Simulation summary

[harmonic transition-state theory on r2SCAN+rVV10//rev-vdW-DF2] dissociation of adsorbed SiH₂I₂ into adsorbed SiHI₂ and H on Ni/Si-terminated NiSi(111) with 5.2 preadsorbed I atoms per nm², slab cell with a surface area of 1.16 nm² (remark: the same calculation in rev-vdW-DF2 missed its lab check on clean surfaces' barriers; the layer rearranges into a higher form than its reference, and a lower one may exist; an adsorbed state may be short-lived): log10 of the reverse rate coefficient in s⁻¹ per surface site at 300 °C, for unit coverages of the reacting species = 6.1
[r²SCAN] beta-Ga2O3 (space group C2/m), Co on Ga's site, on the Ga site with 6 O neighbours at a mean 2.00 Å, net spin 1 μB at charge +1 and 0 μB at charge 0 (remark: the spin is unsure; a lower electronic state was found; the host also self-traps holes; such barriers missed their lab check, and real ones can be far lower): hole capture barrier from Marcus theory (initial charge state 0) = 0.00 eV
[r2SCAN+rVV10] single Au atom adsorbed on the Cu(110) surface at a biaxial tensile strain of 1.5%: nearest-neighbor Cu distance at the lowest-energy site = 2.51 angstrom, height h at the preferred adsorption site, above the top atom of the clean surface = 1.31 angstrom, atoms-in-molecules (AIM) charge at the lowest-energy site = -0.43 e, abs(μ_spin) on the adatom (Hirshfeld, lowest site) = 0.00 μB
[HSE] interstitial H near the interface of Al2O3 on Si(001), 3.7 Å into the Si from interface 1, the upper (001) face of Si against Al2O3, bonded to 2 Si at charge +1, bonded to 1 Si at charge -1 (remark: one site in one model; its depth differs with its charge; this method missed its lab check): thermodynamic transition level ε(+1/0) relative to the Si valence band maximum = 0.75 eV, E_CBM(Si) − ε(+1/0) = 0.38 eV, E(+1/0) − E_V, with E_V of amorphous Al₂O₃ = 2.94 eV, separation between the amorphous Al₂O₃ conduction-band edge and the +1/0 trap level, E_C − E_t = 2.49 eV
[r2SCAN+rVV10] non-crystalline Nb₂O₅, reaction Nb-O + HF → Nb-F + H-O of one molecule with one Nb-O bond, attack on Nb bonded to 6 O, cleaving one typical 2 Å bond to O that bridges 2 Nb at 163° (remark: barely checked against measurements; a learned potential made the glass; other bonds change too; probably about 0.2 eV too low, to judge by coupled cluster on molecules; the search is unsure in glasses with a metal; includes the molecule's move from another atom, where it may react more easily; the attacked bond doesn't fully break): activation energy relative to the molecule's lowest-energy state next to the bond = 1.06 eV
[r2SCAN+rVV10] initially clean TiO₂-ended tetragonal SrTiO₃(001) slab in which 2.5 O nm⁻² have each been replaced by 2 F, 1.21 nm² slab cell (remark: from a provisional projection): mean ICOHP in the starting surface of the titanium–oxygen back bonds that remain intact, surface Ti subsequently bonded to 1 added F = -4.63 eV, final-state average ICOHP of the unbroken back bonds to O of surface Ti atoms having 1 added F neighbours = -5.53 eV
[r2SCAN+rVV10] hydroxylated MgO(111) at a bridging-OH coverage of 13.1 per nm², band of the O-H stretch of OH bonded to three Mg (2 modes per cell) at the reacting site after the step O-H* + Hf(NMe2)4 → O-Hf(NMe2)3* + HNMe2, 0.9 nm² per periodic cell (remark: not checked against measurements; the product may have lower forms): I_IR per cell (E ⊥ surface) = 5.8 km/mol
[LAK + Landauer transport] Mg solute at the fcc Al Σ3 (111)[11̄0] STGB (coherent twin), dopant on Al site, 7.24 dopant atoms/nm² (remark: the same calculation in r2SCAN missed its lab check on pure metals' clean boundaries; the solute hardly binds there; the solute's site lies off the boundary plane; may not be converged): segregation-induced change in GB specific resistance = 0.071 fΩ m², RA product = 0.206 fΩ m², mean electron reflection probability = 22.0 %, area-normalized Landauer conductance = 1.069 ×10¹⁵ S/m²
[ωB97X-D3(BJ)] homogeneous gas-phase protolytic reaction between Ga(CH₃)F₂ and HF producing GaF₃ and CH₄: entropy of activation at 298 K with respect to the free reactants (singlet channel, 1 bar standard state) = -146.2 J/(mol K), vibrational zero-point component of Δ‡H on the singlet PES referenced to the separated reactants = -1.8 kJ mol⁻¹
[r2SCAN+rVV10] Ge(110), with one H on each top Ge atom, etch step F(g) → F (on the site's own Ge), with the surface's Ge-Ge parted (the first reaction of F• near the Ge-Ge chain bond of (*Ge)(*GeH)GeF2; once the site has reacted with 1 HF), 1.36 nm² cell: ZPE correction to the reaction energy (separated reactants → product) = 0.06 eV
[r²SCAN] diamond cubic Si (space group Fd-3m), Sb on Si's site next to Se on Si's site, in its lowest form at each charge (remark: the pair may not be bound; one charge would lose its carrier to a band): (2+/1+) CTL above the VBM = -0.15 eV, dε(+2/+1)/dP, referenced to the VBM = -14 meV/GPa, pressure dependence of the (+2/+1) level depth below E_C, d(E_C − E_T)/dP = -4 meV/GPa
[PBE0-D3(BJ) on r2SCAN+rVV10 geometries] amorphous SiO₂ (densified), reaction Si-O + NH3 → Si-NH2 + H-O of one molecule with one Si-O bond, attack on Si bonded to 4 O, cleaving one typical 1.62 Å bond to O that bridges 2 Si at 137° (remark: barely checked against measurements; the glass is a bond-switching model; probably about 0.2 eV too low, to judge by coupled cluster on molecules; the attacked bond doesn't fully break): energy of the transition state with respect to the separated reactants (free molecule and glass) = 2.37 eV
[rev-vdW-DF2] CH₂CHCHCH₂-precovered Mo(110) (1.8 CH₂CHCHCH₂ per nm²) with adsorbed CH₃CH₂O, slab cell with a surface area of 1.12 nm² (remark: this method missed its lab check on clean surfaces; the layer has a lower arrangement that the search missed): formation energy E_f with respect to gaseous CH₄, H₂O and H₂ = -0.06 eV, ΔE_ads relative to the clean surface (positive = weaker adsorption) = 0.10 eV
[optB88-vdW//rev-vdW-DF2] Al(CH₃)₃Cl on Al-terminated ZrAl₃(110) with the ZrAl₃-type (D0₂₃) structure (remark: the same calculation in rev-vdW-DF2 missed its lab check): E_f (vs. Al(s), CH₄(g), HCl(g), H₂(g)) = -0.69 eV
[r2SCAN on r2SCAN+rVV10 geometries] clean GaAs(110) surface, Zr atom (bonded to 4 N, and to As of the surface) of intact adsorbed Zr(NMe2)4, areal coverage of 0.74 per square nanometer: ground-state Bader charge of Zr = 2.29 e
[rev-vdW-DF2//r2SCAN+rVV10] clean m-HfO₂(1̄11), ligand transfer O* + SiF4 → O-SiF3* + F*, which hands F to a top Hf atom (originally bonded to 6 O), 1.31 nm² slab cell (remark: not checked against measurements; a higher saddle may lie on the way; the saddle covers only a later part of the step): activation energy from the adsorbed state = 0.08 eV, transition state energy with respect to the separated reactants = -1.53 eV
[HSE] 4H-SiC (space group P63mc), Ca on Si's site, 4H polytype, charge -1, spin 1/2, on the quasi-cubic site of Si, about Cs symmetry, nucleus: Si with 4 C at 1.86 to 1.90 Å, 1.86 Å from the atom with the most spin, mean of 3 alike (remark: the isotropic part lacks core polarization): smallest-magnitude principal value of the ²⁹Si hyperfine tensor = 27.5 MHz, ²⁹Si A-tensor principal component of second-largest magnitude = 28.2 MHz, ²⁹Si A-tensor eigenvalue of greatest magnitude = 29.1 MHz
[r²SCAN] sodium chloride (space group No. 225), tensile loading in the [110] direction, uniaxial stress state: minimum phonon frequency over q-points commensurate with a small supercell at a tensile strain of 18.1% (excluding acoustic modes at Γ, imaginary given as negative) = 1.76 THz, minimum phonon frequency over q-points commensurate with a small supercell at a tensile strain of 20% (excluding acoustic modes at Γ, imaginary given as negative) = 1.02 THz
[rev-vdW-DF2] reaction Ir(MeCp)(chd)* → Ir(chd)* + (MeCp)* on Ir(211) precovered with 7.7 CO per nm², 1.82 nm² cell, chd: 1,3-cyclohexadiene (remark: this method missed its lab check on clean surfaces' barriers; an adsorbate's ring lies on the surface, and has nearly left its metal): barrier height from the adsorbed reactant to the transition state = 0.16 eV
[HSE06 ΔSCF] HfO₂/SiO₂ on a (110)-oriented silicon substrate, O atom (bonded to 3 Hf at 1.97 to 2.66 Å; 2.8 Å from the defect's centre; 2.5 Å into the amorphous HfO2 from the SiO2/HfO2 interface nearest the channel's upper face) at an O vacancy (charge 0; 2.9 Å into the amorphous HfO2 from the SiO2/HfO2 interface nearest the channel's upper face) in a stack (remark: atoms' shifts narrowly missed their lab check; one small model of the interface; not converged with the cell's size): O 1s core-level shift (CLS) referenced to the same atom in the defect-free cell = -0.05 eV
[rev-vdW-DF2] saddle-point configuration for an inward N hop at the Si-terminated NiSi₂(111) surface, Γ_N = 5.9 nm⁻² (3 atoms per cell), only the most weakly bound adatom displaced, between the most stable site 0–2.58 Å deep and the most stable site 2.58–5.16 Å deep (remark: the layer reconstructs the surface, and other reconstructions may be lower; a whole plane shifted sideways, so it may depend on the slab's size): max. host atom displacement (combined effect of all N in the cell) = 1.77 angstrom, host deformation energy E_def (per cell, all N atoms combined) = 3.98 eV
[PBE0-D3(BJ)] gas-phase reaction Ti(OMe)4 → Ti(OMe)3 + OMe (remark: not checked against measurements): entropy change of the reaction at 298 K and 1 bar = 180 J/(mol K)
[TASK on r2SCAN geometries] hexagonal GaN (P63mc) with Ti substituting for 2.78% of the Ga atoms (1.2×10²¹ cm⁻³), supercell with periodic neutral dopants, lattice constants from r2SCAN for the undoped host, m site, no spin-orbit (remark: the same calculation in HSE06 missed its lab check; another form is close in energy, and other methods may prefer it; dopant states pin the Fermi level, so the carrier count is an estimate): m*_opt ∥ c (undoped host, rigid bands, same n) = 0.227 m0, conductivity effective mass perpendicular to c (pristine host, rigid-band model, same electron density) = 0.256 m0
[HSE06 on r2SCAN geometries] amorphous In-Ga-Zn oxide (In:Ga:Zn = 5:1:6), Zn atom (bonded to 4 O; 3.75 Å from the defect) at an O vacancy with one H 2.7 Å away (charge -1; as H on metal; the missing O was bonded to 2 In and 2 Zn; the metals nearest to the vacant site are In at 1.7 Å, Zn at 1.9 Å, In at 2.0 Å, Zn at 2.7 Å and Ga at 3.6 Å) (remark: such values missed their lab check; a learned potential made the glass; it may ionize in a larger cell; metals trap two of the electrons, and in HSE06 such forms are almost never as stable as charge +1): ⁶⁷Zn quadrupolar coupling constant C_Q = 17.3 MHz
[PBEsol ΔSCF on r2SCAN geometries] cubic indium oxide, (C_O–W_In) defect complex, charge +1, on the In site with 6 O at 2.13 to 2.23 Å, atom: W with 1 C at 1.82 Å and 5 O at 1.94 to 2.39 Å, part of the defect (remark: such values missed their lab check, which had only other elements): W 4f XPS chemical shift vs. W on the In site (q = +3) = -2.34 eV
[harmonic transition-state theory on rev-vdW-DF2] CH₃OH(ads) → CH₃(ads) + OH(ads) on Ru(0001) at an acac precoverage of 2.5 nm⁻², 1.59 nm² cell, acac: acetylacetonate (remark: this method missed its lab check on clean surfaces' barriers; the barrier may be too high, as the path starts above the reactants' lowest state; the barrier may be too low, as DFT didn't follow the whole path): log₁₀ of the forward rate constant k_f (s⁻¹) at 200 °C = -3.1, log₁₀ of the forward rate constant k_f (s⁻¹) at 300 °C = 0.0, log₁₀ of the forward rate constant k_f (s⁻¹) at 400 °C = 2.1, log10 of the reverse rate coefficient in s⁻¹ per surface site at 300 °C, for unit coverages of the reacting species = -9.6, log10(reaction probability per collision from the gas) at 300 °C, site blocking by the layer ignored = -10.2
[r²SCAN] amorphous InZnO_x (In/Zn = 1/5), Zn atom (bonded to 4 O; 3.74 Å from the defect) at an O vacancy (charge +2; the missing O was bonded to 1 In and 3 Zn; nearest metals Zn at 2.4 Å, Zn at 2.5 Å, Zn at 2.7 Å, Zn at 3.1 Å and In at 3.1 Å) (remark: not checked against measurements; a learned potential made the glass; includes a lasting rearrangement of the glass; without the cell's charged background, about 0.2 eV higher per unit of positive charge; with the core hole its sign may differ): initial-state zinc 1s core-electron binding energy minus its mean value in the film without defects = 0.29 eV, change in the atom's initial-state Zn 1s binding energy on introducing the defect = 0.14 eV
[r2SCAN with semicore states] amorphous indium gallium zinc oxide with an atomic ratio of In:Ga:Zn = 2:1:3, O atom (bonded to 2 Ga and 1 Zn at 1.82 to 2.00 Å), quenched sample no. 5, free of defects (remark: such values missed their lab check; a learned potential made the glass): ¹⁷O QCC (C_Q) = 4.29 MHz
[r²SCAN] polar orthorhombic (Pca21) HfO₂ with N on 1.56% of the anion sites and F on 1.56% of the anion sites, stress-free Hf₃₂O₆₂NF supercell, uniform polarization switching with interchange of the polar and nonpolar layers (remark: not checked against measurements): ΔE between final and initial polarization states, E_final − E_initial, with dopants kept on their original sites = 25.9 meV per formula unit, P_s = ΔP/2 along the c axis = 51.1 μC cm⁻²
[r2SCAN+rVV10] fluorinated (101̄0) facet of wurtzite-phase ZnO carrying 11.9 F per square nanometre, ligand transfer F* + SiH2Cl2 → Cl* + SiH2FCl, which hands Cl to a top Zn atom (originally bonded to 4 F and 1 O), 1.34 nm² slab cell (remark: this method missed its lab check on barriers; the surface is metastable, as it has a lower form): activation energy from the adsorbed state = 0.43 eV, transition state energy with respect to the separated reactants = -0.12 eV, reverse activation energy from the adsorbed products = 1.50 eV, effective barrier including desorption, defined as the largest rise from any state to a later state = 0.63 eV
[LAK on r2SCAN geometries] amorphous indium gallium zinc oxide with an atomic ratio of In:Ga:Zn = 3:2:1, Ga atom (bonded to 4 O; 2.79 Å from the defect) at interstitial H (charge +1; as a hydroxyl; nearest metals Ga at 2.4 Å, Zn at 2.7 Å, In at 2.7 Å, Ga at 2.8 Å and In at 3.2 Å) (remark: such values missed their lab check; a learned potential made the glass): ⁷¹Ga NMR quadrupolar coupling parameter C_Q = 8.7 MHz
[r2SCAN+rVV10] zinc blende GaN co-doped with 8.33% Li and 16.7% Ti on the cation sites, fully relaxed, single Ga₃₆Ti₈Li₄N₄₈ SQS: effective number of nearest neighbors of Ga = 3.9, mean bond length of gallium atoms = 1.944 angstrom, effective number of nearest neighbors of Li = 3.8, mean bond length of lithium atoms = 2.022 angstrom, effective number of nearest neighbors of Ti = 3.9, mean bond length of titanium atoms = 1.916 angstrom